First-principles data

ThCr2Si2-type BaPd2As2 | PBEsol | a 4.450 Å | unit-cell parameter c 10.39 Å [observed: a = 4.486, c = 10.315 Å (high-temperature form, ThCr2Si2 type)]
(010) AuCuSn2 surface (Pnnm), 3.6 Å film | rev-vdW-DF2 (remark: doubtful: it includes the strain energy of another functional's geometry) | specific surface energy 0.68 J m⁻²
(11-20) PtCdAl4 surface (R-3m), 4.3 Å film | PBEsol | calculated band gap 0.00 eV
ScHO2 (Cmc21), 2D form, 1 layer | rev-vdW-DF2 | calculated band gap 3.76 eV
Ni3TeO6 (R3), N replacing O (NO) (site 2 of 2), 1 in 24 | PBEsol (remark: not the ground state) | ΔE_sub 2.75 eV
ordered In0.5Ga0.5P0.5Sb0.5 (P3m1) | PBE (remark: doubtful) | mean Fermi velocity ⟨vF⟩ 3.532 10⁵ m/s
ordered In0.5Al0.375Ga0.125Se0.5Te0.5, 2D form | WC (remark: doubtful: it includes the strain energy of another functional's geometry) | mixing energy relative to isostructural InGaSeTe and InAlSeTe sheets -2.285 meV/atom
Sb2BiBrI2 (P21), (100) surface, 8.7 Å film | r2SCAN | electron affinity 4.21 eV